Computed values

the gas-phase reaction Mo(OEt)4 → Mo(OH)(OEt)3 + C2H4 was studied in ωB97M(2)//PBE0-D3(BJ) (remark: not checked against measurements), where its single-step enthalpy barrier at 298 K equals 257.2 kJ mol⁻¹.

Within ωB97M-V//ωB97X-D3(BJ), the product complex of the gas-phase ligand exchange Pt(MeCp)(CH3)3 + AlH3 → PtH(CH3)3 + AlH2(MeCp) (total electron spin 0) (remark: not checked against measurements) is found to have a 298 K enthalpy referenced to the isolated reactants of -132.6 kJ mol⁻¹.

Within RPBE on r2SCAN+rVV10 geometries, one Ir atom on a freestanding ML h-BN membrane with a double-vacancy (DV) defect (remark: the same calculation in r2SCAN+rVV10 missed its lab check) is found to have an E<sub>bind</sub> at the most favourable binding site, free-atom reference, positive when bound of 8.23 eV, an energy at the penetration transition state, referenced to the free atom of -7.42 eV, an energy of the lowest-energy site referenced to the adatom on the pristine sheet of -7.99 eV and a ΔE<sub>TS</sub> for passing through the sheet (ref. adatom on pristine sheet) of -7.19 eV.

gaseous AlCl3(PH3) (name: trichloro(phosphine)aluminium) was studied in binary-encounter-Bethe (BEB) theory on Hartree-Fock orbitals with an ωB97M-V threshold (remark: not checked against measurements), where its total electron impact ionisation cross-section at 12 eV equals 0.241 Å², its total electron impact ionisation cross-section at 15 eV equals 2.14 Å², its total electron impact ionisation cross-section at 20 eV equals 6.27 Å², its total electron impact ionisation cross-section at 30 eV equals 11.7 Å², its total electron impact ionisation cross-section at 50 eV equals 15.7 Å² and its total electron impact ionisation cross-section at 70 eV equals 16.3 Å².

Within transition-state theory on rev-vdW-DF2//r2SCAN+rVV10, the reaction [C4H9O3P]H* + Hf(OtBu)4 → [C4H9O3P]Hf(OtBu)3* + tBuOH (Hf(OtBu)4 = tetrakis(tert-butoxo)hafnium) at a full inhibitor layer of butylphosphonic acid (bound by BuPO3H2 + OH* → PC4H10O3* + H2O; 3.3 per nm²), less one molecule per cell, on amorphous HfO<sub>2</sub> with 6.7 OH/nm² (10 Pa gas pressure, 1.19 nm² cell) (remark: not checked against measurements; crowded by its periodic images; one patch of a glass that a learned potential made; with estimated vibrations) is found to have an Arrhenius activation energy of the reaction from the adsorbed state at 250 °C of 0.86 eV and a log10 of the surface reaction rate constant relative to the adsorbed state, k in s⁻¹, T = 250 °C of 2.4.

A Zn atom (neighbours O at 1.91, 1.93, 1.96 and 2.00 Å; nearest metal Zn at 2.96 Å; 6.22 Å from the defect) at interstitial H (charge 0; as H on metal; nearest metals Zn at 1.6 Å, In at 2.0 Å, Zn at 2.5 Å, Zn at 2.7 Å and Ga at 3.0 Å) in amorphous InGaZnO<sub>4</sub> (a-InGaZnO<sub>4</sub>) was studied in LAK on r2SCAN geometries (remark: a learned potential made the glass; the structure isn't a minimum in HSE06; the isotropic part lacks core polarization; this form is never the stable one in HSE06), where its contact hyperfine coupling to the Zn-67 nucleus equals -4.3 MHz, its principal value of A(⁶⁷Zn) with the smallest magnitude equals -2.9 MHz, its zinc-67 principal hyperfine parameter A of intermediate magnitude equals -3.1 MHz and its principal value of A(⁶⁷Zn) with the largest magnitude equals -6.8 MHz.

Within DFT-PBEsol, H at the Σ3 (111)[1-10] symmetric tilt grain boundary in fcc Rh (one solute atom per 0.75 nm²) (remark: the same calculation in r2SCAN missed its lab check) is found to have a segregation energy from interstitial solution in bulk rhodium to the energetically most favourable site (negative if bound) of 0.01 eV.

Within PBE0-D3(BJ)/SMD//B3LYP-D4, the aqueous cleavage of the Si-N bond of Si(NH2)-NH at a corner of the cage Si4(NH)6, whose other corners bear H (a cluster model of silicon nitride) by OH⁻ (3 further explicit waters, etchant at 1 mol/L, associative path) (remark: this method missed its lab check) is found to have a relative Gibbs energy of the pre-reactive complex (25 °C, separated reactants as zero) of 22.4 kJ mol⁻¹, a free energy of the Si–O bond-forming transition state TS1 relative to the isolated reactants at 25 °C of 54.5 kJ mol⁻¹, a G<sub>rel</sub> of the intermediate (adduct, 25 °C, separated reactants as reference) of 25.4 kJ mol⁻¹, a free-energy change from the separated reactants to the second transition state (Si–N bond scission accompanied by hydrogen transfer) at 25 °C of 33.6 kJ mol⁻¹ and a Gibbs energy ΔG of the post-reactive complex relative to the reactants at infinite separation (25 °C) of -88.5 kJ mol⁻¹.

An O atom (bonded to 4 Ga; to 3 Ga without the defect; 3.50 Å from the defect) at an O vacancy holding one H (charge -1; as H on metal; the missing O was bonded to 3 Ga; nearest metals Ga at 1.6 Å, In at 1.8 Å, Ga at 2.1 Å, Ga at 3.1 Å and Ga at 3.4 Å) in indium gallium oxide (amorphous, 1 In per 5 Ga) was studied in LAK on r2SCAN geometries (remark: such values missed their lab check; a learned potential made the glass; metals trap two of the electrons, and in HSE06 such forms are almost never as stable as charge +1), where its ¹⁷O quadrupole coupling constant (C_Q) equals 2.41 MHz.

Within scalar-relativistic CCSD(T), an isolated neutral Cl–As atom pair (lowest electronic state found, relative to the separated-atom limit) (remark: not checked against measurements) is found to have a pair potential V(r) at r = 0.4 Å of 2026.0 eV, a pair potential V(r) at r = 0.45 Å of 1497.1 eV, a pair potential V(r) at r = 0.5 Å of 1110.7 eV, a pair potential V(r) at r = 0.6 Å of 605.6 eV, a pair potential V(r) at r = 0.7 Å of 354.6 eV and a pair potential V(r) at r = 0.8 Å of 222.8 eV.

The reaction [C2H2N3]* + Mo(CO)6 → [C2H2N3]Mo(CO)5* + CO at a full inhibitor layer of 1,2,4-triazole (bound by triazole + NH2* → C2H2N3* + NH3; 3.4 per nm²), less one molecule per cell, on amorphous Si3N4 with 4.3 NH2 and 4.3 NH per nm² (1.16 nm² cell, gas at 10 Pa) was studied in transition-state theory on rev-vdW-DF2//r2SCAN+rVV10 (remark: not checked against measurements; its edge-sharing tetrahedra may be unusually reactive; one patch of a glass that a learned potential made; the slab has a lower form; with estimated vibrations), where its common logarithm of the net per-site reaction rate in s⁻¹ at 150 °C, competition from other reactions ignored equals -9.3, its common logarithm of the net per-site reaction rate in s⁻¹ at 250 °C, competition from other reactions ignored equals -7.5 and its common logarithm of the net per-site reaction rate in s⁻¹ at 350 °C, competition from other reactions ignored equals -6.2.

substitutional tin (Sn_In) with additional hydrogen near the a-Al<sub>2</sub>O<sub>3</sub>/a-In<sub>3</sub>GaZn<sub>2</sub>O<sub>8</sub> heterointerface (depth in a-Al<sub>2</sub>O<sub>3</sub> = 0.0 Å, relative to interface 1) was studied in TASK (remark: one site in one model; shallow levels aren't counted), where its only stable charge state within the gap of amorphous In<sub>3</sub>GaZn<sub>2</sub>O<sub>8</sub> equals 2 e.

Within rev-vdW-DF2, adsorbed SiH<sub>3</sub> on Ir(111) (remark: some starts fell apart, so it may be short-lived) is found to have a shortest interfacial Si–Ir bond, adsorbate Si to surface Ir of 2.40 Å and a length of the Si–H bond in the adsorbed state of 1.50 Å.

Within ωB97M-V//ωB97X-D3(BJ), the gas-phase dissociative electron attachment e⁻ + PtCp(OH) → Pt(OH) + Cp⁻ (remark: not checked against measurements) is found to have a thermodynamic energy threshold E<sub>thr</sub> at 0 K of 1.50 eV.

a free-standing (001) slab of nonpolar orthorhombic (Pbcn) ZrO<sub>2</sub> with 5 cation layers (Miller indices referred to a 5.0 × 5.6 × 5.2 Å cell, clean surface) was studied in LDA on r2SCAN+rVV10 geometries (remark: not checked against measurements), where its E<sub>rel</sub> of the parent crystal (reference: bulk monoclinic P21/c) equals 198.1 meV per cation.

Within rev-vdW-DF2, CH<sub>3</sub>CCHC(CH<sub>2</sub>)O(ads) → CH<sub>3</sub>CCHCCH<sub>2</sub>(ads) + O(ads) on NiSi(111) with mixed Ni/Si termination (remark: not checked against measurements) is found to have a surface reaction energy ΔE, each adsorbate in its own cell of -1.31 eV.

Within PBEsol ΔSCF on r2SCAN+rVV10 geometries, a B atom (in BH2; bonded to 2 H, and to O of the surface) of reacted B2H6 (split into B2H5 (on Mo and O) and H (on Mo)) on 0.5 ML O(3-fold hollow)/Mo(110)-(2×1) (adsorbed at a surface density of 0.89 × 10¹⁴ per cm²) (remark: its lab check passed, but had no case like this; other products may be lower) is found to have a BE(B 1s) relative to the Fermi edge with single-line experimental calibration of 189.90 eV.

Within DFT-r2SCAN, an In atom (neighbours O at 2.11, 2.21, 2.22, 2.23 and 2.30 Å; H at 1.87 Å; nearest metal Zn at 3.08 Å; 1.87 Å from the defect) at interstitial H (charge -1; as H on metal; nearest metals In at 1.9 Å, In at 1.9 Å, Zn at 2.8 Å, Zn at 2.9 Å and In at 3.1 Å) in indium zinc oxide (amorphous, 5 In per 1 Zn) (remark: not checked against measurements; a learned potential made the glass; usually not the lowest form at this charge; includes a lasting rearrangement of the glass; without the cell's charged background, about 0.2 eV higher per unit of positive charge; with the core hole its sign may differ) is found to have an initial-state In 1s core-level shift (CLS) from the mean In binding energy in the defect-free film of 0.23 eV and an initial-state indium 1s core-electron binding energy minus that of the same atom without the defect of 0.39 eV.

Al-doped Σ11 (332)[1-10] symmetric tilt grain boundary in fcc Cu (A = 1.20 nm² per solute) was studied in RPBE (remark: only its sign in r2SCAN was checked against measurements), where its effect of solute on work of separation, per solute atom, Rice-Wang (positive = cohesion-enhancing, negative = embrittling), without solute rearrangement to other surface sites equals 0.06 eV.

The reaction Si-H + HF → Si-F + H2 of one molecule with one Si-H bond in hydrogenated amorphous silicon carbonitride (a-SiCN:H, 21 at.% H, Si<sub>46</sub>N<sub>32</sub>C<sub>26</sub>H<sub>28</sub> cell) (at one 1.48 Å bond picked for a low product, with the attacked Si bonded to 1 H and 3 N, and the leaving H to 1 Si, at the transition state) was studied in r2SCAN+rVV10 (remark: the glass is a bond-switching model), where its net atomic charge on the attacked Si (Bader) equals 3.05 e, its net Bader charge on the departing H equals -0.51 e, its q<sub>Bader</sub>(F of the molecule) equals -0.77 e and its transferred-H Bader charge equals 0.46 e.

Bi on W's site in 2H-WS2 in P63/mmc (with the pure elements as reservoirs) was studied in r2SCAN+rVV10 with HSE06 band edges (remark: not converged with the cell's size; a lower state may be missing; not checked against measurements), where its formation energy with the Fermi level at midgap equals 6.00 eV and its defect charge state q (E<sub>F</sub> at midgap) equals -1 e.

Within DD-RSH-CAM, Mo on Al's site in α-Al2O3 in R-3c is found to have a FWHM at 300 K of the luminescence from electron capture by a centre of charge +1 of 0.83 eV.

Within DD-RSH-CAM, Ce incorporated on the La sublattice in hexagonal lanthanum(III) oxide in No. 164 is found to have a shortest Ce–O bond length, q = +1 of 2.27 Å, a distance of the Ce atom from the lattice site, charge +1 of 0.01 Å, a shortest Ce–O bond length, q = 0 of 2.34 Å, a distance of the Ce atom from the lattice site, charge 0 of 0.01 Å, a shortest Ce–O bond length, q = -1 of 2.32 Å and a distance of the Ce atom from the lattice site, charge -1 of 0.10 Å.

An O-site vacancy in bixbyite indium sesquioxide in No. 206 (charge +1, spin 1/2, about C1 symmetry, nucleus: In with 6 O at 2.12 to 2.23 Å, 6.75 Å from the atom with the most spin) was studied in DFT-HSE06 (remark: probably depends on the cell's size; the isotropic part lacks core polarization), where its smallest-magnitude principal value of the ¹¹⁵In hyperfine tensor equals 153 MHz, its intermediate-magnitude principal value of the ¹¹⁵In hyperfine tensor equals 154 MHz and its ¹¹⁵In hyperfine A-tensor eigenvalue with the largest absolute value equals 157 MHz.